According to DFT (PBEsol), Ti6Ga2C in P-3m1, no. 164 has a calculated density of 5.51 g cm⁻³, an E_hull (compound itself excluded from the hull) of 49 meV/atom and a DOS at EF of 1.26 per eV per atom.
At the r2SCAN meta-GGA level, ScZrOs2 in Fm-3m, no. 225 shows a calculated density of 12.67 g cm⁻³, an E_hull (compound itself excluded from the hull) of 6 meV/atom, an atomisation energy per atom of 7.00 eV atom⁻¹ and a DOS at EF of 0.49 per eV per atom.
At the r2SCAN meta-GGA level, Ag16ZnGa6B8PoS32 in I-4, no. 82 shows a calculated density of 4.79 g cm⁻³, an E_hull (compound itself excluded from the hull) of 42 meV/atom and an atomisation energy per atom of 3.72 eV atom⁻¹.
At the r2SCAN meta-GGA level, Sr15CaY8Ta8O48 in I-4, no. 82 shows a calculated density of 6.31 g cm⁻³, an E_hull (compound itself excluded from the hull) of 11 meV/atom and an atomisation energy per atom of 6.72 eV atom⁻¹.
According to r2SCAN meta-GGA, Hf3Mo2N3 in I4/mmm has a calculated density of 12.50 g cm⁻³, an E_hull (compound itself excluded from the hull) of -38 meV/atom, an atomisation energy per atom of 7.07 eV atom⁻¹ and a DOS at EF of 0.19 per eV per atom.
According to r2SCAN meta-GGA, Zr3ZnGa3 in Cmcm, no. 63 has a calculated density of 7.08 g cm⁻³, an E_hull (compound itself excluded from the hull) of 58 meV/atom, an atomisation energy per atom of 4.46 eV atom⁻¹ and a DOS at EF of 0.60 per eV per atom.
According to r2SCAN meta-GGA, Ti5In2O2 in Imma has a calculated density of 5.82 g cm⁻³, an E_hull (compound itself excluded from the hull) of 90 meV/atom, an atomisation energy per atom of 5.09 eV atom⁻¹ and a DOS at EF of 0.46 per eV per atom.
According to r2SCAN meta-GGA, PaB12 in Fm-3m has a calculated density of 5.69 g cm⁻³, an E_hull (compound itself excluded from the hull) of -58 meV/atom, an atomisation energy per atom of 6.51 eV atom⁻¹ and a DOS at EF of 0.28 per eV per atom.
According to r2SCAN meta-GGA, Ca12(SO)(O2)5F12 in P1, no. 1 has a calculated density of 3.13 g cm⁻³, an E_hull (compound itself excluded from the hull) of 268 meV/atom and an atomisation energy per atom of 5.09 eV atom⁻¹.
At the r2SCAN+rVV10 level, BiAs2S4 in P1, no. 1 shows a calculated density of 4.69 g cm⁻³, an E_hull (compound itself excluded from the hull) of 90 meV/atom and an atomisation energy per atom of 3.18 eV atom⁻¹.
At the r2SCAN+rVV10 level, SrO3 in Aea2, no. 41 shows a calculated density of 4.03 g cm⁻³, an E_hull (compound itself excluded from the hull) of 70 meV/atom and an atomisation energy per atom of 4.19 eV atom⁻¹.
At the r2SCAN meta-GGA level, LaInO3 in Pm-3m shows a calculated density of 7.09 g cm⁻³, an E_hull (compound itself excluded from the hull) of 288 meV/atom and an atomisation energy per atom of 5.48 eV atom⁻¹.
At the r2SCAN meta-GGA level, Nb2GeN in P63/mmc, no. 194 shows a calculated density of 8.01 g cm⁻³, an atomisation energy per atom of 6.13 eV atom⁻¹ and a DOS at EF of 0.501 per eV per atom.
According to r2SCAN meta-GGA, Ba2Cu2Cd2S5 in C2/m, no. 12 has a calculated density of 5.10 g cm⁻³, an E_hull (compound itself excluded from the hull) of 9 meV/atom and an atomisation energy per atom of 3.85 eV atom⁻¹.
At the r2SCAN meta-GGA level, CaZnO2 in Pnma, no. 62 shows a calculated density of 4.80 g cm⁻³, an E_hull (compound itself excluded from the hull) of 34 meV/atom and an atomisation energy per atom of 4.69 eV atom⁻¹.
At the r2SCAN+rVV10 level, Ta2S in P4/nmm, no. 129 (non-spin-polarized) shows a calculated density of 12.90 g cm⁻³, an atomisation energy per atom of 7.28 eV atom⁻¹ and a DOS at EF of 0.612 per eV per atom.
At the r2SCAN+U level, Nd8Cr7RuO24 in P-1, no. 2 shows a calculated density of 7.13 g cm⁻³ and an E_hull (compound itself excluded from the hull) of 14 meV/atom.
At the r2SCAN+rVV10 level, AgScTe2 in P-421m, no. 113 shows a calculated density of 6.40 g cm⁻³, an E_hull (compound itself excluded from the hull) of 18 meV/atom and an atomisation energy per atom of 3.99 eV atom⁻¹.
According to r2SCAN meta-GGA, Hf6PtC4 in Cmcm, no. 63 has a calculated density of 13.61 g cm⁻³, an E_hull (compound itself excluded from the hull) of -1 meV/atom, an atomisation energy per atom of 7.81 eV atom⁻¹ and a DOS at EF of 0.25 per eV per atom.
At the r2SCAN+U level, La2MgMnO6 in P21/c, no. 14 shows a calculated density of 6.43 g cm⁻³ and an E_hull (compound itself excluded from the hull) of -77 meV/atom.
At the r2SCAN meta-GGA level, Sr3Al2O6 in C2/c, no. 15 shows a calculated density of 4.34 g cm⁻³, an E_hull (compound itself excluded from the hull) of 48 meV/atom and an atomisation energy per atom of 5.86 eV atom⁻¹.
According to r2SCAN meta-GGA, Cu3Sn in P63/mmc, no. 194 has a calculated density of 9.13 g cm⁻³, an E_hull (compound itself excluded from the hull) of 25 meV/atom and a DOS at EF of 0.24 per eV per atom. Measurements on Cu3Sn (phase not stated) find a density of 8.9 g/cm³ (298 K).
At the r2SCAN meta-GGA level, Mg4Hf12N15H in I4/mmm, no. 139 (non-spin-polarized) shows a calculated density of 11.23 g cm⁻³, an atomisation energy per atom of 6.60 eV atom⁻¹ and a DOS at EF of 0.184 per eV per atom.
At the r2SCAN meta-GGA level, orthorhombic MgGeN2 shows a calculated density of 4.41 g cm⁻³, an E_hull (compound itself excluded from the hull) of -257 meV/atom and an atomisation energy per atom of 4.51 eV atom⁻¹. Measurements on it find a density of 4.41 g/cm³ (X-ray density, X-ray powder diffraction).